Calculated properties

the reaction Mo(N(CH3)2)4(g) + Si2H6(g) → MoSi2(s) + 4 HN(CH3)2(g) + H2(g) by optB88-vdW//rev-vdW-DF2 (remark: this method missed its lab check, putting depositions too far uphill) -> electronic contribution to the reaction energy -2.82 eV, reaction free energy ΔG(T = 200 °C, pi = 1 bar for each gas) -4.38 eV, reaction free energy ΔG(T = 300 °C, pi = 1 bar for each gas) -4.76 eV, reaction free energy ΔG(T = 400 °C, pi = 1 bar for each gas) -5.13 eV
the reaction Rh(MeCp)(chd)(g) + 6 (CH3)2NNH2(g) → Rh(s) + C6H6(g) + 6 CH3NCH2(g) + 6 HCN(g) + 21/2 H2(g), chd: 1,3-cyclohexadiene by rev-vdW-DF2 (remark: this method missed its lab check, putting depositions too far uphill) -> electronic contribution to the reaction energy 10.84 eV, reaction free energy ΔG(T = 200 °C, pi = 1 bar for each gas) -3.62 eV, reaction free energy ΔG(T = 300 °C, pi = 1 bar for each gas) -6.01 eV, reaction free energy ΔG(T = 400 °C, pi = 1 bar for each gas) -8.42 eV
the reaction Sc(N(CH3)2)3(g) + 3 Al(C2H5)3(g) → Al3Sc(s) + 3 CH3NCH2(g) + 9 C2H4(g) + 6 H2(g) by rev-vdW-DF2 (remark: this method missed its lab check, putting depositions too far uphill) -> electronic contribution to the reaction energy 10.60 eV, reaction free energy ΔG(T = 200 °C, pi = 1 bar for each gas) 0.24 eV, reaction free energy ΔG(T = 300 °C, pi = 1 bar for each gas) -1.56 eV, reaction free energy ΔG(T = 400 °C, pi = 1 bar for each gas) -3.35 eV
net reaction RuO4(g) + 4CO(g) = Ru(s) + 4CO2(g) by r²SCAN+rVV10//rev-vdW-DF2 (remark: this method missed its lab check, putting depositions too far uphill) -> electronic contribution to the reaction energy -10.17 eV, reaction free energy ΔG(T = 200 °C, pi = 1 bar for each gas) -8.90 eV, reaction free energy ΔG(T = 300 °C, pi = 1 bar for each gas) -8.69 eV, reaction free energy ΔG(T = 400 °C, pi = 1 bar for each gas) -8.48 eV
reaction IrH(PF3)4(g) + Al(C2H5)3(g) → IrAl(s) + 4 PF3(g) + 3 C2H4(g) + 2 H2(g) by rev-vdW-DF2 (remark: this method missed its lab check, putting depositions too far uphill) -> electronic contribution to the reaction energy 2.80 eV, reaction free energy ΔG(T = 200 °C, pi = 1 bar for each gas) -2.59 eV, reaction free energy ΔG(T = 300 °C, pi = 1 bar for each gas) -3.56 eV, reaction free energy ΔG(T = 400 °C, pi = 1 bar for each gas) -4.52 eV
the reaction Mo(CH2CHCH2)4(g) + 2 H2(g) → Mo(s) + 6 C2H4(g) by rev-vdW-DF2 (remark: this method missed its lab check, putting depositions too far uphill) -> electronic contribution to the reaction energy 0.70 eV, reaction free energy ΔG(T = 200 °C, pi = 1 bar for each gas) -2.23 eV, reaction free energy ΔG(T = 300 °C, pi = 1 bar for each gas) -2.84 eV, reaction free energy ΔG(T = 400 °C, pi = 1 bar for each gas) -3.43 eV
the reaction Ti(CH3CH(CH3)O)4(g) + Al(CH3CH(CH2)CH3)3(g) → TiAl(s) + 47/16 CH3C(CH2)CH3(g) + 15/4 CH3CH(CH3)OH(g) + 1/4 CH3CHCH2(g) + 1/4 CO(g) by rev-vdW-DF2 (remark: this method missed its lab check, putting depositions too far uphill) -> electronic contribution to the reaction energy 6.20 eV, reaction free energy ΔG(T = 200 °C, pi = 1 bar for each gas) 2.05 eV, reaction free energy ΔG(T = 300 °C, pi = 1 bar for each gas) 1.25 eV, reaction free energy ΔG(T = 400 °C, pi = 1 bar for each gas) 0.45 eV
IrF6(g) + 3 CH3CH2OH(g) → Ir(s) + 3 CH3CHO(g) + 6 HF(g) by optB88-vdW//rev-vdW-DF2 (remark: this method missed its lab check, putting depositions too far uphill) -> electronic contribution to the reaction energy -3.07 eV, reaction free energy ΔG(T = 200 °C, pi = 1 bar for each gas) -7.01 eV, reaction free energy ΔG(T = 300 °C, pi = 1 bar for each gas) -7.73 eV, reaction free energy ΔG(T = 400 °C, pi = 1 bar for each gas) -8.47 eV
the reaction Ti(C6H6)2(g) + 4 SiHCl3(g) → TiSi2(s) + 2 C6H6(g) + 2 SiCl4(g) + 4 HCl(g) by r²SCAN+rVV10//rev-vdW-DF2 (remark: this method missed its lab check, putting depositions too far uphill) -> electronic contribution to the reaction energy 1.69 eV, reaction free energy ΔG(T = 200 °C, pi = 1 bar for each gas) -0.02 eV, reaction free energy ΔG(T = 300 °C, pi = 1 bar for each gas) -0.37 eV, reaction free energy ΔG(T = 400 °C, pi = 1 bar for each gas) -0.71 eV
reaction 3 RhCl(PF3)2(g) + 11 SiH3Cl(g) → Rh3Si4(s) + 6 PF3(g) + 7 SiCl2(g) + 33/2 H2(g) by rev-vdW-DF2 (remark: this method missed its lab check, putting depositions too far uphill) -> electronic contribution to the reaction energy 0.93 eV, reaction free energy ΔG(T = 200 °C, pi = 1 bar for each gas) -9.42 eV, reaction free energy ΔG(T = 300 °C, pi = 1 bar for each gas) -11.32 eV, reaction free energy ΔG(T = 400 °C, pi = 1 bar for each gas) -13.23 eV
NbSi2(s) formation via NbI5(g) + 13/2 Si2H6(g) → NbSi2(s) + 5/4 SiI4(g) + 39/4 SiH4(g) by rev-vdW-DF2 (remark: this method missed its lab check, putting depositions too far uphill) -> electronic contribution to the reaction energy -2.79 eV, reaction free energy ΔG(T = 200 °C, pi = 1 bar for each gas) -4.35 eV, reaction free energy ΔG(T = 300 °C, pi = 1 bar for each gas) -4.64 eV, reaction free energy ΔG(T = 400 °C, pi = 1 bar for each gas) -4.90 eV
reaction 4 PtSi(s) + PtF6(g) → 5/2 Pt2Si(s) + 3/2 SiF4(g) by optB88-vdW//rev-vdW-DF2 (remark: this method missed its lab check, putting depositions too far uphill) -> electronic contribution to the reaction energy -16.14 eV, reaction free energy ΔG(T = 200 °C, pi = 1 bar for each gas) -16.28 eV, reaction free energy ΔG(T = 300 °C, pi = 1 bar for each gas) -16.31 eV, reaction free energy ΔG(T = 400 °C, pi = 1 bar for each gas) -16.35 eV
reaction 2 RhAl(s) + [RhCl3]2(g) → 2 AlCl3(s) + 4 Rh(s) by rev-vdW-DF2 (remark: this method missed its lab check, putting depositions too far uphill) -> electronic contribution to the reaction energy -7.65 eV, reaction free energy ΔG(T = 200 °C, pi = 1 bar for each gas) -6.23 eV, reaction free energy ΔG(T = 300 °C, pi = 1 bar for each gas) -5.95 eV, reaction free energy ΔG(T = 400 °C, pi = 1 bar for each gas) -5.68 eV
reaction 5 Nb(CH3O)5(g) + 3 SiHCl3(g) → Nb5Si3(s) + 25 CO(g) + 69/2 H2(g) + 9 HCl(g) by r²SCAN+rVV10//rev-vdW-DF2 (remark: this method missed its lab check, putting depositions too far uphill) -> electronic contribution to the reaction energy 63.07 eV, reaction free energy ΔG(T = 200 °C, pi = 1 bar for each gas) 16.02 eV, reaction free energy ΔG(T = 300 °C, pi = 1 bar for each gas) 8.15 eV, reaction free energy ΔG(T = 400 °C, pi = 1 bar for each gas) 0.24 eV
reaction Co(iPr-dad)2(g) + 2 SiH4(g) → CoSi2(s) + 2 CH3CN(g) + 6 C2H2(g) + 8 H2(g) + 2 NH3(g), iPr-dad: 1,4-diisopropyl-1,4-diazabutadiene by optB88-vdW//rev-vdW-DF2 (remark: this method missed its lab check, putting depositions too far uphill) -> electronic contribution to the reaction energy 16.08 eV, reaction free energy ΔG(T = 200 °C, pi = 1 bar for each gas) 3.78 eV, reaction free energy ΔG(T = 300 °C, pi = 1 bar for each gas) 1.59 eV, reaction free energy ΔG(T = 400 °C, pi = 1 bar for each gas) -0.61 eV
the reaction 3 IrCl(CO)3(g) + 13 SiH2I2(g) → Ir3Si5(s) + 13/2 SiI4(g) + 3/2 SiCl2(g) + 9 CO(g) + 13 H2(g) by rev-vdW-DF2 (remark: this method missed its lab check, putting depositions too far uphill) -> electronic contribution to the reaction energy -0.27 eV, reaction free energy ΔG(T = 200 °C, pi = 1 bar for each gas) -8.06 eV, reaction free energy ΔG(T = 300 °C, pi = 1 bar for each gas) -9.49 eV, reaction free energy ΔG(T = 400 °C, pi = 1 bar for each gas) -10.93 eV
reaction 4/3 RhAl(s) + Rh(CH2CHCH2)(CO)2(g) → 2/3 Al2O3(s) + 7/3 Rh(s) + 15/4 C(s) + 5/4 CH4(g) by RPBE//rev-vdW-DF2 (remark: this method missed its lab check, putting depositions too far uphill) -> electronic contribution to the reaction energy -4.57 eV, reaction free energy ΔG(T = 200 °C, pi = 1 bar for each gas) -3.97 eV, reaction free energy ΔG(T = 300 °C, pi = 1 bar for each gas) -3.85 eV, reaction free energy ΔG(T = 400 °C, pi = 1 bar for each gas) -3.72 eV
the reaction TaCl5(g) + 9/2 SiH4(g) → TaSi2(s) + 5/2 SiCl2(g) + 9 H2(g) by RPBE//rev-vdW-DF2 (remark: this method missed its lab check, putting depositions too far uphill) -> electronic contribution to the reaction energy 2.18 eV, reaction free energy ΔG(T = 200 °C, pi = 1 bar for each gas) -1.59 eV, reaction free energy ΔG(T = 300 °C, pi = 1 bar for each gas) -2.29 eV, reaction free energy ΔG(T = 400 °C, pi = 1 bar for each gas) -3.02 eV
reaction 3 MoCl4(g) + SiHCl3(g) + 7 H2(g) → Mo3Si(s) + 15 HCl(g) by RPBE//rev-vdW-DF2 (remark: this method missed its lab check, putting depositions too far uphill) -> electronic contribution to the reaction energy 2.97 eV, reaction free energy ΔG(T = 200 °C, pi = 1 bar for each gas) 0.61 eV, reaction free energy ΔG(T = 300 °C, pi = 1 bar for each gas) 0.11 eV, reaction free energy ΔG(T = 400 °C, pi = 1 bar for each gas) -0.39 eV
the reaction 1/2 [NiCl2]2(g) + 3/4 Si2H6(g) → NiSi(s) + 1/2 SiCl4(g) + 9/4 H2(g) by rev-vdW-DF2 (remark: this method missed its lab check, putting depositions too far uphill) -> electronic contribution to the reaction energy -3.76 eV, reaction free energy ΔG(T = 200 °C, pi = 1 bar for each gas) -4.28 eV, reaction free energy ΔG(T = 300 °C, pi = 1 bar for each gas) -4.37 eV, reaction free energy ΔG(T = 400 °C, pi = 1 bar for each gas) -4.47 eV
reaction Ti(CH3)2Cp2(g) + 3 Al(C2H5)3(g) → Al3Ti(s) + 12/5 CpH(g) + 9 C2H4(g) + 53/10 H2(g) by optB88-vdW//rev-vdW-DF2 (remark: this method missed its lab check, putting depositions too far uphill) -> electronic contribution to the reaction energy 9.69 eV, reaction free energy ΔG(T = 200 °C, pi = 1 bar for each gas) 0.40 eV, reaction free energy ΔG(T = 300 °C, pi = 1 bar for each gas) -1.23 eV, reaction free energy ΔG(T = 400 °C, pi = 1 bar for each gas) -2.84 eV
reaction Cu(hfac)2(g) + 3 Al(CH3)3(g) → CuAl(s) + 2 Al(hfac)(CH3)2(g) + 5 CH3(g), hfac: hexafluoroacetylacetonate by r²SCAN+rVV10//rev-vdW-DF2 (remark: this method missed its lab check, putting depositions too far uphill) -> electronic contribution to the reaction energy 2.73 eV, reaction free energy ΔG(T = 200 °C, pi = 1 bar for each gas) 0.57 eV, reaction free energy ΔG(T = 300 °C, pi = 1 bar for each gas) 0.19 eV, reaction free energy ΔG(T = 400 °C, pi = 1 bar for each gas) -0.18 eV
reaction 3/2 Mo(s) + O3(g) → 3/2 MoO2(s) by rev-vdW-DF2 (remark: not checked against measurements) -> electronic contribution to the reaction energy -10.72 eV, reaction free energy ΔG(T = 200 °C, pi = 1 bar for each gas) -9.65 eV, reaction free energy ΔG(T = 300 °C, pi = 1 bar for each gas) -9.43 eV, reaction free energy ΔG(T = 400 °C, pi = 1 bar for each gas) -9.23 eV
reaction Ru(dmbd)(CO)3(g) → Ru(s) + 5 C(s) + 3/2 CO2(g) + 5/2 CH4(g), dmbd: 2,3-dimethylbutadiene by RPBE//rev-vdW-DF2 (remark: this method missed its lab check, putting depositions too far uphill) -> electronic contribution to the reaction energy -2.76 eV, reaction free energy ΔG(T = 200 °C, pi = 1 bar for each gas) -4.42 eV, reaction free energy ΔG(T = 300 °C, pi = 1 bar for each gas) -4.73 eV, reaction free energy ΔG(T = 400 °C, pi = 1 bar for each gas) -5.03 eV
reaction Ni(CH2CHCH2)Cp(g) + 6 SiH2Cl2(g) → NiSi2(s) + CpH(g) + 4 SiHCl3(g) + CH3CHCH2(g) + 3 H2(g) by RPBE//rev-vdW-DF2 (remark: this method missed its lab check, putting depositions too far uphill) -> electronic contribution to the reaction energy -2.07 eV, reaction free energy ΔG(T = 200 °C, pi = 1 bar for each gas) -2.93 eV, reaction free energy ΔG(T = 300 °C, pi = 1 bar for each gas) -3.11 eV, reaction free energy ΔG(T = 400 °C, pi = 1 bar for each gas) -3.30 eV
reaction 2 Co(CH2CHCH2)(CO)3(g) + 9 AlH3(N(CH3)3)(g) → Co2Al9(s) + 9 N(CH3)3(g) + 2 CH3CHCH2(g) + 6 CO(g) + 25/2 H2(g) by optB88-vdW//rev-vdW-DF2 (remark: this method missed its lab check, putting depositions too far uphill) -> electronic contribution to the reaction energy 2.09 eV, reaction free energy ΔG(T = 200 °C, pi = 1 bar for each gas) -9.71 eV, reaction free energy ΔG(T = 300 °C, pi = 1 bar for each gas) -12.00 eV, reaction free energy ΔG(T = 400 °C, pi = 1 bar for each gas) -14.30 eV
reaction 1/2 [Cu(iPr-amd)]2(g) + 3/2 [AlI3]2(g) + 11/2 H2(g) → CuAl2(s) + AlH2(iPr-amd)(g) + 9 HI(g), iPr-amd: N,N'-diisopropylacetamidinate by optB88-vdW//rev-vdW-DF2 (remark: this method missed its lab check, putting depositions too far uphill) -> electronic contribution to the reaction energy 8.62 eV, reaction free energy ΔG(T = 200 °C, pi = 1 bar for each gas) 6.18 eV, reaction free energy ΔG(T = 300 °C, pi = 1 bar for each gas) 5.74 eV, reaction free energy ΔG(T = 400 °C, pi = 1 bar for each gas) 5.31 eV
reaction 8/3 CoAl(s) + Co(acac)2(g) → 4/3 Al2O3(s) + 11/3 Co(s) + 13/2 C(s) + 7/2 CH4(g), acac: acetylacetonate by r²SCAN+rVV10//rev-vdW-DF2 (remark: this method missed its lab check, putting depositions too far uphill) -> electronic contribution to the reaction energy -14.50 eV, reaction free energy ΔG(T = 200 °C, pi = 1 bar for each gas) -15.63 eV, reaction free energy ΔG(T = 300 °C, pi = 1 bar for each gas) -15.82 eV, reaction free energy ΔG(T = 400 °C, pi = 1 bar for each gas) -15.98 eV
reaction 1/2 [RhCl(PF3)2]2(g) + 4/3 Al(CH3)3(g) → RhAl(s) + 1/3 AlCl3(g) + 2 PF3(g) + 4 CH3(g) by r²SCAN+rVV10//rev-vdW-DF2 (remark: this method missed its lab check, putting depositions too far uphill) -> electronic contribution to the reaction energy 4.75 eV, reaction free energy ΔG(T = 200 °C, pi = 1 bar for each gas) 1.23 eV, reaction free energy ΔG(T = 300 °C, pi = 1 bar for each gas) 0.60 eV, reaction free energy ΔG(T = 400 °C, pi = 1 bar for each gas) -0.02 eV
the reaction 1/2 Ir(s) + H2O2(g) → 1/2 IrO2(s) + H2O(g) by r²SCAN+rVV10//rev-vdW-DF2 (remark: not checked against measurements) -> electronic contribution to the reaction energy -2.63 eV, reaction free energy ΔG(T = 200 °C, pi = 1 bar for each gas) -2.50 eV, reaction free energy ΔG(T = 300 °C, pi = 1 bar for each gas) -2.47 eV, reaction free energy ΔG(T = 400 °C, pi = 1 bar for each gas) -2.43 eV
reaction Al(CH3CH(CH2)CH3)3(g) + Ni(PF3)4(g) → NiAl(s) + 3 CH3C(CH2)CH3(g) + 4 PF3(g) + 3/2 H2(g) by optB88-vdW//rev-vdW-DF2 (remark: this method missed its lab check, putting depositions too far uphill) -> electronic contribution to the reaction energy 2.81 eV, reaction free energy ΔG(T = 200 °C, pi = 1 bar for each gas) -2.57 eV, reaction free energy ΔG(T = 300 °C, pi = 1 bar for each gas) -3.55 eV, reaction free energy ΔG(T = 400 °C, pi = 1 bar for each gas) -4.52 eV